## hexagonal GaN, Pt incorporated on the Ga sublattice (PtGa), charge 0, spin 3/2, about C3v symmetry, nucleus: Ga with 4 N at 1.94 to 1.95 Å, 3.22 Å from the atom with the most spin, mean of 3 alike
HSE06 results
remark: the isotropic part lacks core polarization
smallest-magnitude principal value of the ⁶⁹Ga hyperfine tensor: -1.68 MHz
⁶⁹Ga principal hyperfine coupling constant (second largest in magnitude): -3.50 MHz
principal value of A(⁶⁹Ga) with the greatest magnitude: -4.55 MHz